Calculated properties

Compound  Case  Method  Remark  Activation barrier from the adsorbed reactant [eV]
adsorbed Si$_3$H$_8$ → adsorbed SiH$_3$SiHSiH$_3$ + adsorbed H on Co/Si-terminated CoSi(100) bearing 3.2 Me-amd ligands per nm²  1.56 nm² cell, Me-amd: N,N'-dimethylacetamidinate  optB88-vdW//rev-vdW-DF2  the same calculation in rev-vdW-DF2 missed its lab check on clean surfaces' barriers; it may split as it lands; the layer has a lower arrangement that the search missed; the barrier may be far too high, as the path may not begin at the reactant's lowest pose  1.60